DFT results

* Pt3S4TeSe (Cm): r2SCAN+D3(BJ) mass density 8.220 g/cm3, average nearest-neighbor distance 2.437 angstrom, a 6.316 angstrom, b-axis length 10.95 angstrom, c lattice constant 5.376 angstrom, conventional unit cell angle β 91.41 °
* CsK4Cl5 (Immm): PBEsol G_VRH 8.87 GPa, Hill Young's modulus E_H 22.70 GPa, ν (Hill average) 0.279, speed of sound (longitudinal, polycrystalline) 3.498 km/s, S-wave velocity of the polycrystalline material 1.936 km/s
* BeCd4S2Se3 (R3m): PBEsol K_0 57 GPa
* PbSnSr2Si (Pm), -1.2% equibiaxial strain in (010): optB88-vdW N(E) within ~0.2 eV of E_F 0.400 states/eV per atom, total energy per atom referenced to zero strain 1.925 meV/atom, average in-plane stress (tensile positive) -0.969 GPa
* gamma-InSe (R3m), -1% biaxial strain in the (0001) plane: BEEF-vdW calculated energy gap 0.64 eV [expt.: unstrained InSe (γ, R3m): band gap = 1.29 eV]
* RhNa2 (Fm-3m), external pressure of 3 GPa: CHGNet 0.3.0 (machine-learned potential) atomic volume 23.1 Å³/atom
* Ta4SiCN2 (Pmm2): optB88-vdW atomic volume 12.6 Å³/atom
* SrGeTeO6 (P312): r2SCAN (remark: without LO-TO splitting) highest optical phonon frequency at Γ 715 cm^-1
* Ti3SSe3Te2 (P3m1): HSE06+D3(BJ) formation energy per atom -1.17 eV atom⁻¹
* RbCs3S2 (P-4m2), external pressure of 0.5 GPa: HSE06 calculated direct gap E_g,dir 2.878 eV
* RbK2ScCl6 (R-3), +1.5% uniaxial strain along [11-20], other dimensions held: r2SCAN+D3(BJ) low-frequency dielectric constant 5.6
* RhMnCaP2 (I-4m2), under uniaxial strain of +1% in the [100] direction: r2SCAN N(E) within ~0.2 eV of E_F 0.369 states/eV per atom, total energy per atom referenced to zero strain 1.140 meV/atom, uniaxial normal stress (compression negative) 2.386 GPa
* InPd4Lu (F-43m), constrained to the LuCu4In lattice: r2SCAN wavenumber of the lowest-lying optical phonon at the Brillouin zone centre (negative if imaginary) -79.13 cm^-1
* MgCaS2 (P4/mmm), +3.6% biaxial strain in (001), no Poisson relaxation: r2SCAN+D4 total energy per atom referenced to zero strain 26.60 meV/atom, average in-plane stress (tensile positive) 5.153 GPa
* GaAgHf2 (Fm-3m): PBEsol (remark: without LO-TO splitting) highest optical phonon frequency at Γ 169 cm^-1
* Ag3AsSe4 (P-43m): HSE06 (remark: doubtful) calculated direct gap E_g,dir 0.674 eV
* Pd3NiIr4Si4 (I-42m): PBEsol elastic constant C33 387.0 GPa, elastic constant C44 50.97 GPa, ν (Hill average) 0.390, speed of sound (longitudinal, polycrystalline) 4.781 km/s, S-wave velocity of the polycrystalline material 2.033 km/s, elastic Debye temperature θ_D 286.6 K
* Cu3Nb4 (P6/mmm): PET-MAD-S 1.6 (machine-learned potential) elastic constant C44 56.34 GPa, ν (Hill average) 0.326, speed of sound (longitudinal, polycrystalline) 5.454 km/s, S-wave velocity of the polycrystalline material 2.772 km/s, elastic Debye temperature θ_D 372.5 K
* SrNiCuGa (R3m): SCAN atomic volume 19.7 Å³/atom
* ZnRb2Se2 (Ibam): r2SCAN electron effective mass m* 0.25 m_e
* ZrRb2Cl6 (R-3), +3.6% equibiaxial strain in (11-20): r2SCAN+D3(BJ) total energy per atom referenced to zero strain 6.578 meV/atom, average in-plane stress (tensile positive) 0.880 GPa
* Cs2KRbAu2P2 (Pm), at 8 GPa: r2SCAN atomic volume 26.1 Å³/atom
* NiPt3Al8 (Pm-3m): HSE06 speed of sound (longitudinal, polycrystalline) 5.212 km/s, S-wave velocity of the polycrystalline material 2.518 km/s, elastic Debye temperature θ_D 330.3 K
* bcc Mo: HSE06 N(E) within ~0.4 eV of E_F 0.441 states/eV per atom